Ga4NAs2Sb in I-42m | DFT-PBEsol (remark: doubtful: the gap is so narrow that the bands may be inverted) | hole conductivity effective mass (directional harmonic mean) 0.071 mₑ
Bi3Sb3S2Te7 in P1 | optB86b-vdW | hole conductivity effective mass (directional harmonic mean) 0.379 mₑ
Na2MnBr2Cl2 in Pmm2 | DFT-PBEsol (remark: doubtful) | hole conductivity effective mass (directional harmonic mean) 1.965 mₑ
YAgS2 in P3m1 | r²SCAN+D3(BJ)-ATM | hole conductivity effective mass (directional harmonic mean) 0.991 mₑ
cobalt phosphoselenide in Pca21 | DFT (LDA) (remark: doubtful) | hole conductivity effective mass (directional harmonic mean) 0.439 mₑ
Cd4As7P in P1 | DFT-PBEsol (remark: doubtful) | hole conductivity effective mass (directional harmonic mean) 0.576 mₑ
Ca3HfTi2Ir3Ga3 in Imm2 | AM05 | hole conductivity effective mass (directional harmonic mean) 0.870 mₑ
Rb2SnBr2Cl4 in I4/mmm | HISS (remark: doubtful) | hole conductivity effective mass (directional harmonic mean) 1.364 mₑ
KAlTi2O6 in C2/c | DFT-PBEsol | hole conductivity effective mass (directional harmonic mean) 2.248 mₑ | VRH shear modulus G 30.17 GPa | polycrystalline Young's modulus (Hill) 79.84 GPa | Poisson's ratio from the Hill-averaged bulk and shear moduli 0.323 | polycrystalline longitudinal sound velocity 6.310 km s⁻¹
Ca3SiN3 in R-3 | DFT (LDA) | hole conductivity effective mass (directional harmonic mean) 0.981 mₑ
Ga2S3 in Cmc21, sheet, 1 layer | r²SCAN+D3(BJ) | hole conductivity effective mass (directional harmonic mean) 0.614 mₑ
In3GaSe3S in Pm | DFT (LDA) | hole conductivity effective mass (directional harmonic mean) 0.138 mₑ
Nb2Mo2O11 in R-3m, sheet, 2 layers | DFT-PBEsol (remark: doubtful) | hole conductivity effective mass (directional harmonic mean) 1.481 mₑ
LaBS3 in P21/m | DFT-PBEsol | hole conductivity effective mass (directional harmonic mean) 0.531 mₑ | VRH shear modulus G 17.15 GPa | polycrystalline Young's modulus (Hill) 45.85 GPa | Poisson's ratio from the Hill-averaged bulk and shear moduli 0.337 | polycrystalline longitudinal sound velocity 4.226 km s⁻¹
CdZnSi2As4 in I-4 | LDA+U | hole conductivity effective mass (directional harmonic mean) 0.205 mₑ
LiCrCoIO6 in R3 | DFT-PBEsol | hole conductivity effective mass (directional harmonic mean) 2.482 mₑ | ΔH_mix relative to LiCo2IO6 (R3) and LiCr2IO6 (R3) 12.87 meV/atom
Cs2In2As2O in C2/m | DFT (LDA) | hole conductivity effective mass (directional harmonic mean) 0.555 mₑ
W4S4Te3Se in Cm | r²SCAN+D3(BJ) (remark: doubtful: the gap is so narrow that the bands may be inverted) | hole conductivity effective mass (directional harmonic mean) 1.159 mₑ
InAl2As2Sb in I-4m2 | DFT-r2SCAN | hole conductivity effective mass (directional harmonic mean) 0.182 mₑ
Pb2SnSTe2 in P3m1 | DFT-r2SCAN (remark: doubtful) | hole conductivity effective mass (directional harmonic mean) 0.182 mₑ
Rb2NiBr5 in I4mm | r²SCAN+rVV10 | hole conductivity effective mass (directional harmonic mean) 1.631 mₑ | largest atomic spin magnetic moment 0.916 Bohr magnetons
PtSe2Br2 in C2/m | r²SCAN+D3(BJ) (remark: doubtful) | hole conductivity effective mass (directional harmonic mean) 0.762 mₑ
MgPSe3 in R-3, sheet, 1 layer | r²SCAN+rVV10 | hole conductivity effective mass (directional harmonic mean) 0.550 mₑ
MgCd3SeSTe2 in Cm | TM | hole conductivity effective mass (directional harmonic mean) 0.284 mₑ